First-principles data

Task: estimate the transition-state theory on r²SCAN+rVV10 result for a single Ir adatom at an A-type step on Ir(111) with Ag in every other edge site (remark: this method missed its lab check on barriers; the adatom is metastable, as it's lower once it enters or rearranges the surface; the added element's arrangement is assumed).
Answer: terrace diffusion hop rate per path at 25 °C 580 s⁻¹, terrace diffusion hop rate per path at 100 °C 53000 s⁻¹, terrace diffusion hop rate per path at 250 °C 8.9e+06 s⁻¹ and terrace diffusion hop rate per path at 400 °C 1.5e+08 s⁻¹

Task: estimate the transition-state theory on PBEsol with r²SCAN+rVV10's prefactor result for an isolated Ir adatom at a close-packed step edge of Cu(100) (remark: the same calculation in r2SCAN+rVV10 missed its lab check on barriers; the adatom is metastable, as it's lower once it enters or rearranges the surface).
Answer: terrace diffusion hop rate per path at 25 °C 1.2e-08 s⁻¹, terrace diffusion hop rate per path at 100 °C 0.00015 s⁻¹, terrace diffusion hop rate per path at 250 °C 6.9 s⁻¹ and terrace diffusion hop rate per path at 400 °C 2700 s⁻¹

Task: estimate the transition-state theory on RPBE result for a single Ru adatom at a B step (with a triangular microfacet) of fcc Co(111) (remark: the same calculation in r2SCAN+rVV10 missed its lab check on barriers).
Answer: terrace diffusion hop rate per path at 25 °C 3.5e+10 s⁻¹ and terrace diffusion hop rate per path at 100 °C 8e+10 s⁻¹

Task: estimate the transition-state theory on RPBE with PBEsol's prefactor result for a single Rh adatom at an A-type step on Rh(111) with Mg in every other edge site (remark: the same calculation in r2SCAN+rVV10 missed its lab check on barriers; the adatom is metastable, as it's lower once it enters or rearranges the surface; the added element's arrangement is assumed; only a scale, as the barrier is under 3 kT).
Answer: terrace diffusion hop rate per path at 400 °C 1.3e+11 s⁻¹